Computed values

[HSE06] strontium lead oxide Sr₄PbO₅ in I4, neutral Pb-on-Sr antisite (Pb_Sr), supercell of 30 atoms: average outward movement of the atoms coordinating the defect site = 0.066 Å, maximum atomic displacement in the host lattice = 0.183 Å
[r2SCAN] Tl₂HgSiTe₄ in I-42m, neutral Hg monovacancy (V_Hg), supercell of 32 atoms: average outward movement of the atoms coordinating the defect site = -0.003 Å, maximum atomic displacement in the host lattice = 0.237 Å
[r2SCAN] intermetallic TiIr₅ in Cmmm, neutral Ir monovacancy (V_Ir) (site 3 of 3), supercell of 36 atoms: average outward movement of the atoms coordinating the defect site = -0.032 Å, maximum atomic displacement in the host lattice = 0.080 Å
[r2SCAN] CaMg4Rh in Pmma, neutral Mg-on-Rh antisite, 24-atom cell: average outward movement of the atoms coordinating the defect site = 0.173 Å, maximum atomic displacement in the host lattice = 0.240 Å
[r2SCAN] PbPdO2 in Imma, neutral Pb vacancy, 32-atom cell: average outward movement of the atoms coordinating the defect site = 0.071 Å, maximum atomic displacement in the host lattice = 0.124 Å
[r2SCAN] rhodium platinum silicide RhPtSi in F-43m, neutral Pt-on-Rh antisite (Pt_Rh), supercell of 48 atoms: average outward movement of the atoms coordinating the defect site = 0.054 Å, maximum atomic displacement in the host lattice = 0.054 Å
[r2SCAN] In₄AsSb₃ in Pm, neutral As monovacancy (V_As), supercell of 32 atoms: average outward movement of the atoms coordinating the defect site = -0.291 Å, maximum atomic displacement in the host lattice = 0.899 Å
[PBEsol] intermetallic MoCoGa in I4mm, neutral Co monovacancy (V_Co), supercell of 27 atoms: average outward movement of the atoms coordinating the defect site = -0.031 Å, maximum atomic displacement in the host lattice = 0.115 Å
[r2SCAN] V2W in I4/mmm, neutral V vacancy, 27-atom cell: average outward movement of the atoms coordinating the defect site = -0.083 Å, maximum atomic displacement in the host lattice = 0.086 Å
[r2SCAN] Mg4La5Al in P4/mmm, neutral Mg-on-Al antisite, 40-atom cell: average outward movement of the atoms coordinating the defect site = 0.074 Å, maximum atomic displacement in the host lattice = 0.074 Å
[PBEsol] LiCa₂NSe in P4/mmm, neutral Li-on-Ca antisite (Li_Ca), supercell of 40 atoms: average outward movement of the atoms coordinating the defect site = -0.012 Å, maximum atomic displacement in the host lattice = 0.158 Å
[r2SCAN] intermetallic MgPd₂Cu in P4/mmm, neutral Mg monovacancy (V_Mg), supercell of 32 atoms: average outward movement of the atoms coordinating the defect site = -0.045 Å, maximum atomic displacement in the host lattice = 0.084 Å
[PBEsol] intermetallic TbNi₄Au in F-43m, neutral Tb monovacancy (V_Tb), supercell of 24 atoms: average outward movement of the atoms coordinating the defect site = -0.051 Å, maximum atomic displacement in the host lattice = 0.161 Å
[PBEsol] intermetallic MgMnRh₂ in P4/mmm, neutral Mn-on-Rh antisite (Mn_Rh), supercell of 32 atoms: average outward movement of the atoms coordinating the defect site = 0.037 Å, maximum atomic displacement in the host lattice = 0.060 Å
[r2SCAN] Ga₂PAs in P2₁/m, neutral As monovacancy (V_As), supercell of 32 atoms: average outward movement of the atoms coordinating the defect site = -0.142 Å, maximum atomic displacement in the host lattice = 0.336 Å
[r2SCAN] Ta₂NbSi₃C₆ in P3m1, neutral Si-on-C antisite (Si_C) (site 1 of 6), supercell of 36 atoms: average outward movement of the atoms coordinating the defect site = 0.277 Å, maximum atomic displacement in the host lattice = 0.291 Å